DFT (LDA) predicts that tetragonal YNbO4 (remark: doubtful) has a hole effective mass mh* harmonically averaged over directions of 1.806 m₀. DFT-r2SCAN gives LiAg2TaSe4 (I-4) a hole effective mass mh* harmonically averaged over directions of 0.872 m₀. DFT-PBEsol predicts that NaLi3Ta4O12 (Im-3) (remark: doubtful) has a hole effective mass mh* harmonically averaged over directions of 2.141 m₀. rVV10 predicts that C4H12Br2CuN20 (P4nc) has a hole effective mass mh* harmonically averaged over directions of 1.107 m₀. PBEsol+D3 predicts that ordered Ga0.25Al0.75P (Amm2) has a hole effective mass mh* harmonically averaged over directions of 0.301 m₀. LMBJ gives cubic KTaO3 ((110) in-plane biaxial strain of -2%) (remark: doubtful) a hole effective mass mh* harmonically averaged over directions of 1.786 m₀. DFT (LDA) predicts that CsRbPdGe2 (P-6m2) (remark: doubtful: the gap is so narrow that the bands may be inverted) has a hole effective mass mh* harmonically averaged over directions of 0.559 m₀. AM05 predicts that the calcium hafnium oxide Ca4Hf3O10 (I4/mmm) has a hole effective mass mh* harmonically averaged over directions of 1.329 m₀. optB88-vdW predicts that C22H25Br2NO2S2Ge (P-1) has a hole effective mass mh* harmonically averaged over directions of 3.250 m₀. rev-vdW-DF2 gives GaS (R-3m) (+2.4% uniaxial strain along [11-20]) a hole effective mass mh* harmonically averaged over directions of 0.351 m₀, an E(ε) − E(0) of 3.388 meV/atom and a σ_uniaxial (tensile > 0) of 2.141 GPa. DFT-PBEsol gives ZnTlGaSe2Te2 (C2) (on the lattice of ZnInGaSe2Te2) (remark: doubtful: the gap is so narrow that the bands may be inverted) a hole effective mass mh* harmonically averaged over directions of 0.122 m₀. r2SCAN+D3(BJ) gives SeOCl2 (Pca2_1) a hole effective mass mh* harmonically averaged over directions of 2.005 m₀.